Computed values

- orthorhombic Pd6MgIn (Cmmm, No. 65): WC density of states within about 0.4 eV of the Fermi energy 0.773 states/eV per atom
- rhombohedral Bi3Se4 (R-3m, No. 166), Mg atom occupying a Bi lattice site (site 1 of 2), 1 of 12 replaced: LDA density of states within about 0.4 eV of the Fermi energy 0.359 states/eV per atom
- monoclinic Y2Cu3AlGa (Cm, No. 8): r²SCAN density of states within about 0.4 eV of the Fermi energy 0.520 states/eV per atom, GH 41.04 GPa, Hill-averaged Young's modulus 106.5 GPa, excess enthalpy over a mechanical mixture of C2/m Y2Cu3Ga2 and C2/m Y2Cu3Al2 3.737 meV per atom, νH 0.298, speed of sound (longitudinal, polycrystalline) 4.822 km s⁻¹
- Nb4Cu3 (Cmmm), Pt substituting for Cu, 1 in 12: rVV10 density of states within about 0.4 eV of the Fermi energy 0.904 states/eV per atom
- monoclinic Nb3CN2 (P2_1, No. 4), As atom occupying a N lattice site (site 1 of 2), 1 of 8 replaced: r2SCAN+SOC density of states within about 0.4 eV of the Fermi energy 0.360 states/eV per atom
- A15 Mo3Al, Fe atom occupying a Mo lattice site, doped with 8.33% iron: PBEsol density of states within about 0.4 eV of the Fermi energy 0.563 states/eV per atom
- tetragonal ZrS (zirconium monosulfide) (P4/nmm, No. 129), Mg atom occupying a Zr lattice site, doped with 25% magnesium: HSE12s density of states within about 0.4 eV of the Fermi energy 0.215 states/eV per atom
- La2Sc2In2O (I4/mmm), neutral In vacancy, 35-atom cell: r²SCAN density of states within about 0.4 eV of the Fermi energy 0.736 states/eV per atom
- trigonal Ga3BN2P2 (P3m1, No. 156), neutral vacant N site (next to 4 Ga), 32-atom supercell: LDA density of states within about 0.4 eV of the Fermi energy 0.112 states/eV per atom
- Zr2TiMo3N6 (P312): LDA density of states within about 0.4 eV of the Fermi energy 0.357 states/eV per atom
- Ta4NbN5 (Cm): AM05 density of states within about 0.4 eV of the Fermi energy 0.089 states/eV per atom
- rhombohedral Fe3Co3Ni2 (R-3m, No. 166), Pt atom occupying a Ni lattice site, doped with 12.5% platinum: BEEF-vdW density of states within about 0.4 eV of the Fermi energy 1.132 states/eV per atom, spin polarization near the Fermi level -62.99 %, total magnetization of the cell 55.28 Bohr magnetons, maximum spin magnetic moment on a single atom 2.648 Bohr magnetons
- trigonal VPt2S6 (P-3m1, No. 164), Cr atom occupying a vanadium lattice site, 1 of 4 replaced: EV93 density of states within about 0.4 eV of the Fermi energy 0.298 states/eV per atom, spin polarization near the Fermi level 69.19 %, total magnetization of the cell 5.332 Bohr magnetons, maximum spin magnetic moment on a single atom 2.770 Bohr magnetons
- La2PdSb2 (P63mc), neutral Pd interstitial, 40-atom cell: HSE06 density of states within about 0.4 eV of the Fermi energy 0.130 states/eV per atom
- tetragonal SrPtGa6 (P4/mmm, No. 123), neutral antisite Pt on the Ga sublattice (5-fold site), 32-atom supercell: HSE06 density of states within about 0.4 eV of the Fermi energy 0.283 states/eV per atom
- cubic Pd7Cu (Fm-3m, No. 225), neutral vacant Cu site, 32-atom supercell: HSE06 (remark: doubtful) density of states within about 0.4 eV of the Fermi energy 0.994 states/eV per atom